First-principles data

| formula | symmetry | system | theory | remark | result |
|---|---|---|---|---|---|
| Ca3SiN3F | C2/c | electrons | HSE06+SOC | - | thermopower S with 1e+18 carriers/cm³ at 300 K -399 μV/K; thermopower S with 1e+19 carriers/cm³ at 300 K -209 μV/K; thermopower S with 1e+20 carriers/cm³ at 300 K -64 μV/K |
| B<sub>8</sub>O | Cm, #8 | holes | r2SCAN+SOC | - | thermopower S with 1e+18 carriers/cm³ at 300 K 424 μV/K; thermopower S with 1e+19 carriers/cm³ at 300 K 232 μV/K; thermopower S with 1e+20 carriers/cm³ at 300 K 82 μV/K; thermopower S with 1e+21 carriers/cm³ at 300 K 80 μV/K |
| LaTiTaO<sub>6</sub> | C2, #5 | holes | HSE06+SOC | - | thermopower S with 1e+18 carriers/cm³ at 300 K 672 μV/K; thermopower S with 1e+19 carriers/cm³ at 300 K 475 μV/K; thermopower S with 1e+20 carriers/cm³ at 300 K 283 μV/K; thermopower S with 1e+21 carriers/cm³ at 300 K 122 μV/K |
| Rb3Cd2Cl7 | I4/mmm | electrons | r2SCAN+SOC | - | thermopower S with 1e+18 carriers/cm³ at 300 K -419 μV/K; thermopower S with 1e+19 carriers/cm³ at 300 K -229 μV/K; thermopower S with 1e+20 carriers/cm³ at 300 K -74 μV/K |
| BiInTa<sub>2</sub>O<sub>8</sub> | P-1, #2 | holes | r2SCAN+SOC | The holes are so heavy that they may hop rather than move in bands, which the calculation assumes | thermopower S with 1e+18 carriers/cm³ at 300 K 746 μV/K; thermopower S with 1e+19 carriers/cm³ at 300 K 548 μV/K; thermopower S with 1e+20 carriers/cm³ at 300 K 349 μV/K; thermopower S with 1e+21 carriers/cm³ at 300 K 150 μV/K |
| Hf2(CN2)N2 | P-3m1 | holes | r2SCAN+SOC | - | thermopower S with 1e+18 carriers/cm³ at 300 K 636 μV/K; thermopower S with 1e+19 carriers/cm³ at 300 K 437 μV/K; thermopower S with 1e+20 carriers/cm³ at 300 K 240 μV/K; thermopower S with 1e+21 carriers/cm³ at 300 K 67 μV/K |
| γ-PbGe<sub>4</sub>O<sub>9</sub> | - | electrons | HSE06+SOC | - | thermopower S with 1e+18 carriers/cm³ at 300 K -639 μV/K; thermopower S with 1e+19 carriers/cm³ at 300 K -442 μV/K; thermopower S with 1e+20 carriers/cm³ at 300 K -250 μV/K; thermopower S with 1e+21 carriers/cm³ at 300 K -92 μV/K |
| Ca<sub>2</sub>YNbO<sub>6</sub> | P2<sub>1</sub>/c, #14 | electrons | HSE06+SOC | - | thermopower S with 1e+18 carriers/cm³ at 300 K -517 μV/K; thermopower S with 1e+19 carriers/cm³ at 300 K -323 μV/K; thermopower S with 1e+20 carriers/cm³ at 300 K -164 μV/K; thermopower S with 1e+21 carriers/cm³ at 300 K -101 μV/K |
| Cs<sub>2</sub>Al<sub>2</sub>O(PO<sub>4</sub>)<sub>2</sub> | P-1, #2 | holes | r2SCAN+SOC | The holes are so heavy that they may hop rather than move in bands, which the calculation assumes | thermopower S with 1e+18 carriers/cm³ at 300 K 754 μV/K; thermopower S with 1e+19 carriers/cm³ at 300 K 556 μV/K; thermopower S with 1e+20 carriers/cm³ at 300 K 358 μV/K; thermopower S with 1e+21 carriers/cm³ at 300 K 166 μV/K |
| Zn<sub>2</sub>SnO<sub>4</sub> | Cmmm, #65 | holes | HSE06+SOC | - | thermopower S with 1e+18 carriers/cm³ at 300 K 748 μV/K; thermopower S with 1e+19 carriers/cm³ at 300 K 550 μV/K; thermopower S with 1e+20 carriers/cm³ at 300 K 352 μV/K; thermopower S with 1e+21 carriers/cm³ at 300 K 159 μV/K |
| LaMgB<sub>3</sub>O<sub>7</sub> | Cmme, #67 | electrons | r2SCAN+SOC | - | thermopower S with 1e+18 carriers/cm³ at 300 K -721 μV/K; thermopower S with 1e+19 carriers/cm³ at 300 K -522 μV/K; thermopower S with 1e+20 carriers/cm³ at 300 K -324 μV/K; thermopower S with 1e+21 carriers/cm³ at 300 K -125 μV/K |
| RbLiCrO<sub>4</sub> | P31c, #159 | electrons | HSE06+SOC | The electrons are so heavy that they may hop rather than move in bands, which the calculation assumes | thermopower S with 1e+18 carriers/cm³ at 300 K -803 μV/K; thermopower S with 1e+19 carriers/cm³ at 300 K -605 μV/K; thermopower S with 1e+20 carriers/cm³ at 300 K -406 μV/K; thermopower S with 1e+21 carriers/cm³ at 300 K -207 μV/K |
| half-Heusler HfPdSn | F-43m, #216 | holes | HSE06+SOC | - | thermopower S with 1e+18 carriers/cm³ at 300 K 567 μV/K; thermopower S with 1e+19 carriers/cm³ at 300 K 369 μV/K; thermopower S with 1e+20 carriers/cm³ at 300 K 180 μV/K; thermopower S with 1e+21 carriers/cm³ at 300 K 46 μV/K |
| BaMg<sub>2</sub>Hf<sub>2</sub>O<sub>7</sub> | I4/mmm, #139 | holes | HSE06+SOC | - | thermopower S with 1e+18 carriers/cm³ at 300 K 649 μV/K; thermopower S with 1e+19 carriers/cm³ at 300 K 451 μV/K; thermopower S with 1e+20 carriers/cm³ at 300 K 256 μV/K; thermopower S with 1e+21 carriers/cm³ at 300 K 79 μV/K |
| Pb<sub>2</sub>ZrTiO<sub>6</sub> | Cm, #8 | electrons | r2SCAN+SOC | - | thermopower S with 1e+18 carriers/cm³ at 300 K -509 μV/K; thermopower S with 1e+19 carriers/cm³ at 300 K -316 μV/K; thermopower S with 1e+20 carriers/cm³ at 300 K -156 μV/K; thermopower S with 1e+21 carriers/cm³ at 300 K -70 μV/K |
| Ca<sub>2</sub>PtO<sub>4</sub> | Cmmm, #65 | electrons | HSE06+SOC | - | thermopower S with 1e+18 carriers/cm³ at 300 K -656 μV/K; thermopower S with 1e+19 carriers/cm³ at 300 K -458 μV/K; thermopower S with 1e+20 carriers/cm³ at 300 K -265 μV/K; thermopower S with 1e+21 carriers/cm³ at 300 K -105 μV/K |